Ag2BiPO6 in R3, +2.4% uniaxial strain along [0001] / LDA / strain-induced change in total energy 0.419 meV atom⁻¹ / applied uniaxial stress (σ > 0 for tension) 0.775 GPa
Nb2WTiO8 in Pm / r²SCAN / smallest first-neighbour distance of titanium 1.938 Å / d_max from Ti to its first coordination shell 2.015 Å